DFT results

crystal	symmetry	system	theory	remark	result
GeZnO2	P3m1	on the lattice of CdZnO2	r²SCAN	doubtful: this method may have relaxed the cell to another structure than the given one	computed band gap E$_g$ 0.59 eV
SnPt$_2$YP	P4/nmm, No. 129	-	LDA	doubtful: it includes the strain energy of another functional's geometry	formation enthalpy -0.87 eV per atom
SnSi4CGe4	R3m	-	PET-OMAD-S (machine-learned potential)	-	min. optical phonon freq. at Γ (imag. as negative) 38.10 1/cm
Pd$_2$GdP$_2$	I4/mmm, No. 139	on the lattice of CaPd2P2	PBE	-	min. optical phonon freq. at Γ (imag. as negative) 71.93 1/cm
Mo$_2$W$_2$NbTa	Amm2, No. 38	-2% uniaxial strain along [010]	PBEsol	-	a-axis lattice constant 3.192 angstrom; b 4.428 angstrom; c lattice constant 13.58 angstrom; density ρ 14.42 g/cc; mean nearest-neighbor separation 2.720 angstrom; minimum first-shell distance around Ta 2.730 angstrom
CoIrGeSi	P2$_1$, No. 4	+1% uniaxial strain along [001]	PBEsol	-	ΔE vs. the undeformed cell 0.333 meV atom⁻¹; σ$_{uniaxial}$ (tensile > 0) 0.867 GPa
HfZr2N3	C2/m	-1% uniaxial strain along [001]	r²SCAN	-	DOS within ~0.4 eV of E$_F$ 0.312 states/eV per atom; ΔE vs. the undeformed cell 1.376 meV atom⁻¹; σ$_{uniaxial}$ (tensile > 0) -3.660 GPa
Hf$_3$Si$_2$	P4/mbm, No. 127	-	r²SCAN	-	DOS within ~0.2 eV of E$_F$ 0.611 states/eV per atom
InRbTe$_2$	I4/mcm, No. 140	-	PET-MAD-S 1.6 (machine-learned potential)	-	min. optical phonon freq. at Γ (imag. as negative) 45.98 1/cm
Ga$_2$InAs$_3$	Imm2, No. 44	on the lattice of InGa2P3	PET-OMat-S (machine-learned potential)	-	bulk elastic modulus 96 GPa
MoW$_2$NbC$_4$	Cmm2, No. 35	-	LDA	-	DOS within ~0.2 eV of E$_F$ 0.357 states/eV per atom
BiSbSe$_3$	-	sheet	LDA	doubtful	electron affinity (EA) 5.23 eV
AlPt3	Pm-3m	on the lattice of FePt3	PBEsol	-	mean nearest-neighbor separation 2.726 angstrom; average distance from the Al site to its 12 nearest neighbors 2.726 angstrom
Ru$_3$Sb$_4$	C2/m, No. 12	-	PBE	-	computed band gap E$_g$ 0.00 eV
GeBiSbSe$_4$	R3m, No. 160	-	optB88-vdW	doubtful: it includes the strain energy of another functional's geometry	formation enthalpy -0.29 eV per atom
Pb4IBr7	Cm	-	r²SCAN	-	direction-averaged hole mass m$_h$ (harmonic mean) 1.042 m_e